Calculated properties

Within r2SCAN+rVV10, monoclinic Ge1 O5 Sc2 (space group C2/c, No. 15) is found to have a shear modulus of 58 GPa and a Young's modulus of 152 GPa.
Within r2SCAN+rVV10, a Gaᵢ center in orthorhombic Bi1 In2 Te3 (space group Immm, No. 71) is found to have a binding energy of one added Ga atom of -1.05 eV, a volume that one added Ga atom takes up of 36.8 Å³ and a change of the cell's net moment with one Ga atom added of 0.00 μB.